Calculated properties

| Compound | System | Functional | Result |
|---|---|---|---|
| Ca and Si co-doped wurtzite AlN (16.7% and 16.7% of cation sites, respectively) | (0001) thin film under +1% biaxial strain, one quasirandom Al32Ca8Si8N48 supercell | r2SCAN+rVV10 | average Born dynamical charge of N transverse to the c axis -2.61 e; mean Born dynamical charge of N along [0001] or [001] (c axis) -2.70 e |
| wurtzite Al0.67Sc0.33N with Ga on 16.7% of the cation sites | (0001) film at -1% biaxial strain, one quasi-random Al24Sc16Ga8N48 cell | r2SCAN+rVV10 | average Born dynamical charge of N transverse to the c axis -2.77 e; mean Born dynamical charge of N along [0001] or [001] (c axis) -2.91 e |
| wurtzite Al0.75Sc0.25N with Hf on 4.17% of the cation sites and C on 4.17% of the anion sites | stress-free, one quasi-random Al34Sc12Hf2C2N46 cell | r2SCAN+rVV10 | average Born dynamical charge of N transverse to the c axis -2.76 e; mean Born dynamical charge of N along [0001] or [001] (c axis) -2.90 e; average Born dynamical charge of C transverse to the c axis -2.41 e; mean Born dynamical charge of C along [0001] or [001] (c axis) -3.86 e |
| wurtzite Al0.67Sc0.33N:Ti with 18.8% cation-site substitution and 6.25% of cation sites vacant for charge compensation | zero pressure, one Al20Sc16Ti9N48 SQS | r2SCAN+rVV10 | average Born dynamical charge of N transverse to the c axis -2.95 e; mean Born dynamical charge of N along [0001] or [001] (c axis) -3.43 e |
| B and La co-doped wurtzite AlN (12.5% and 12.5% of cation sites, respectively) | zero pressure, one Al36B6La6N48 SQS | r2SCAN+rVV10 | average Born dynamical charge of N transverse to the c axis -2.72 e; mean Born dynamical charge of N along [0001] or [001] (c axis) -2.87 e |
| Mg and Ti co-doped wurtzite AlN (8.33% and 8.33% of cation sites, respectively) | (0001) thin film under -2% biaxial strain, one quasirandom Al40Mg4Ti4N48 supercell | r2SCAN+rVV10 | average Born dynamical charge of N transverse to the c axis -2.58 e; mean Born dynamical charge of N along [0001] or [001] (c axis) -2.75 e |
| Ca and Zr co-doped wurtzite AlN (16.7% and 16.7% of cation sites, respectively) | (0001) thin film under +1% biaxial strain, one quasirandom Al32Ca8Zr8N48 supercell | r2SCAN+rVV10 | average Born dynamical charge of N transverse to the c axis -2.75 e; mean Born dynamical charge of N along [0001] or [001] (c axis) -2.89 e |
| Zn and Zr co-doped wurtzite GaN (16.7% and 16.7% of cation sites, respectively) | (0001) thin film under +2% biaxial strain, one quasirandom Ga32Zn8Zr8N48 supercell | r2SCAN+rVV10 | average Born dynamical charge of N transverse to the c axis -2.81 e; mean Born dynamical charge of N along [0001] or [001] (c axis) -3.00 e |
| wurtzite Al0.75Sc0.25N with substitutional Hf (8.33% of cations) and substitutional C (8.33% of anions) | zero pressure, one Al32Sc12Hf4C4N44 SQS | r2SCAN+rVV10 | average Born dynamical charge of N transverse to the c axis -2.81 e; mean Born dynamical charge of N along [0001] or [001] (c axis) -2.99 e; average Born dynamical charge of C transverse to the c axis -2.68 e; mean Born dynamical charge of C along [0001] or [001] (c axis) -3.74 e |
| w-Al0.75Sc0.25N:Ga with Ga at 16.7% of cation sites | (0001) thin film under -1% biaxial strain, one quasirandom Al28Sc12Ga8N48 supercell | r2SCAN+rVV10 | average Born dynamical charge of N transverse to the c axis -2.71 e; mean Born dynamical charge of N along [0001] or [001] (c axis) -2.85 e |
| wurtzite GaN with Mg on 16.7% of the cation sites and Hf on 16.7% of the cation sites | (0001) film at -2% biaxial strain, one quasi-random Ga32Mg8Hf8N48 cell | r2SCAN+rVV10 | average Born dynamical charge of N transverse to the c axis -2.68 e; mean Born dynamical charge of N along [0001] or [001] (c axis) -2.83 e |
| wurtzite Al0.75Sc0.25N with Hf on 6.25% of the cation sites and compensating vacancies on 2.08% of the cation sites | (0001) film at -2% biaxial strain, one quasi-random Al32Sc12Hf3N48 cell | r2SCAN+rVV10 | average Born dynamical charge of N transverse to the c axis -2.74 e; mean Born dynamical charge of N along [0001] or [001] (c axis) -2.92 e |
| Li and Ti co-doped wurtzite GaN (2.08% and 4.17% of cation sites, respectively) | zero pressure, one Ga45Ti2LiN48 SQS | r2SCAN+rVV10 | average Born dynamical charge of N transverse to the c axis -2.65 e; mean Born dynamical charge of N along [0001] or [001] (c axis) -2.79 e |
| Zn and Si co-doped wurtzite GaN (16.7% and 16.7% of cation sites, respectively) | (0001) thin film under +2% biaxial strain, one quasirandom Ga32Zn8Si8N48 supercell | r2SCAN+rVV10 | average Born dynamical charge of N transverse to the c axis -2.65 e; mean Born dynamical charge of N along [0001] or [001] (c axis) -2.75 e |
| wurtzite Al0.83Sc0.17N with La on 8.33% of the cation sites | stress-free, one quasi-random Al36Sc8La4N48 cell | r2SCAN+rVV10 | average Born dynamical charge of N transverse to the c axis -2.79 e; mean Born dynamical charge of N along [0001] or [001] (c axis) -2.93 e |
| w-Ga0.75Sc0.25N:B with B at 12.5% of cation sites | zero pressure, one Ga30Sc12B6N48 SQS | r2SCAN+rVV10 | average Born dynamical charge of N transverse to the c axis -2.76 e; mean Born dynamical charge of N along [0001] or [001] (c axis) -2.94 e |
| Ca and Hf co-doped wurtzite GaN (8.33% and 8.33% of cation sites, respectively) | (0001) thin film under -2% biaxial strain, one quasirandom Ga40Ca4Hf4N48 supercell | r2SCAN+rVV10 | average Born dynamical charge of N transverse to the c axis -2.68 e; mean Born dynamical charge of N along [0001] or [001] (c axis) -2.86 e |
| Ca and Si co-doped wurtzite AlN (12.5% and 12.5% of cation sites, respectively) | zero pressure, one Al36Ca6Si6N48 SQS | r2SCAN+rVV10 | average Born dynamical charge of N transverse to the c axis -2.59 e; mean Born dynamical charge of N along [0001] or [001] (c axis) -2.69 e |
| w-Al0.67Sc0.33N:Y with Y at 8.33% of cation sites | zero pressure, one Al28Sc16Y4N48 SQS | r2SCAN+rVV10 | average Born dynamical charge of N transverse to the c axis -2.83 e; mean Born dynamical charge of N along [0001] or [001] (c axis) -2.97 e |
| Li and Ta co-doped wurtzite GaN (12.5% and 12.5% of cation sites, respectively) | zero pressure, one Ga36Li6Ta6N48 SQS | r2SCAN+rVV10 | average Born dynamical charge of N transverse to the c axis -2.66 e; mean Born dynamical charge of N along [0001] or [001] (c axis) -2.91 e |
| wurtzite AlN with Zn on 8.33% of the cation sites and Zr on 8.33% of the cation sites | (0001) film at +1% biaxial strain, one quasi-random Al40Zn4Zr4N48 cell | r2SCAN+rVV10 | average Born dynamical charge of N transverse to the c axis -2.62 e; mean Born dynamical charge of N along [0001] or [001] (c axis) -2.83 e |
| wurtzite Al0.67Sc0.33N with substitutional Si (4.17% of cations) and substitutional C (4.17% of anions) | zero pressure, one Al30Sc16Si2C2N46 SQS | r2SCAN+rVV10 | average Born dynamical charge of N transverse to the c axis -2.80 e; mean Born dynamical charge of N along [0001] or [001] (c axis) -2.94 e; average Born dynamical charge of C transverse to the c axis -2.57 e; mean Born dynamical charge of C along [0001] or [001] (c axis) -3.32 e |
| wurtzite AlN with In on 12.5% of the cation sites and Y on 12.5% of the cation sites | stress-free, one quasi-random Al36In6Y6N48 cell | r2SCAN+rVV10 | average Born dynamical charge of N transverse to the c axis -2.67 e; mean Born dynamical charge of N along [0001] or [001] (c axis) -2.82 e |
| Mg and Hf co-doped wurtzite GaN (4.17% and 4.17% of cation sites, respectively) | zero pressure, one Ga44Mg2Hf2N48 SQS | r2SCAN+rVV10 | average Born dynamical charge of N transverse to the c axis -2.65 e; mean Born dynamical charge of N along [0001] or [001] (c axis) -2.79 e |
| wurtzite AlN with Li on 8.33% of the cation sites and Si on 16.7% of the cation sites | stress-free, one quasi-random Al36Si8Li4N48 cell | r2SCAN+rVV10 | average Born dynamical charge of N transverse to the c axis -2.51 e; mean Born dynamical charge of N along [0001] or [001] (c axis) -2.63 e |
| wurtzite GaN with Mg on 12.5% of the cation sites and Mo on 4.17% of the cation sites | stress-free, one quasi-random Ga40Mg6Mo2N48 cell | r2SCAN+rVV10 | average Born dynamical charge of N transverse to the c axis -2.62 e; mean Born dynamical charge of N along [0001] or [001] (c axis) -2.78 e |
| wurtzite Al0.67Sc0.33N:Ge with 12.5% cation-site substitution and 4.17% of cation sites vacant for charge compensation | zero pressure, one Al24Sc16Ge6N48 SQS | r2SCAN+rVV10 | average Born dynamical charge of N transverse to the c axis -2.74 e; mean Born dynamical charge of N along [0001] or [001] (c axis) -2.90 e |
| Mg and W co-doped wurtzite GaN (25% and 8.33% of cation sites, respectively) | zero pressure, one Ga32Mg12W4N48 SQS | r2SCAN+rVV10 | average Born dynamical charge of N transverse to the c axis -2.56 e; mean Born dynamical charge of N along [0001] or [001] (c axis) -2.73 e |
| w-Al0.75Sc0.25N:La with La at 8.33% of cation sites | (0001) thin film under +1% biaxial strain, one quasirandom Al32Sc12La4N48 supercell | r2SCAN+rVV10 | average Born dynamical charge of N transverse to the c axis -2.84 e; mean Born dynamical charge of N along [0001] or [001] (c axis) -3.00 e |
| wurtzite AlN with Zn on 16.7% of the cation sites and Zr on 16.7% of the cation sites | (0001) film at -1% biaxial strain, one quasi-random Al32Zn8Zr8N48 cell | r2SCAN+rVV10 | average Born dynamical charge of N transverse to the c axis -2.72 e; mean Born dynamical charge of N along [0001] or [001] (c axis) -2.87 e |
| w-Al0.67Sc0.33N:B with B at 16.7% of cation sites | zero pressure, one Al24Sc16B8N48 SQS | r2SCAN+rVV10 | average Born dynamical charge of N transverse to the c axis -2.79 e; mean Born dynamical charge of N along [0001] or [001] (c axis) -2.90 e |
| Zn and Ge co-doped wurtzite AlN (16.7% and 16.7% of cation sites, respectively) | zero pressure, one Al32Zn8Ge8N48 SQS | r2SCAN+rVV10 | average Born dynamical charge of N transverse to the c axis -2.54 e; mean Born dynamical charge of N along [0001] or [001] (c axis) -2.67 e |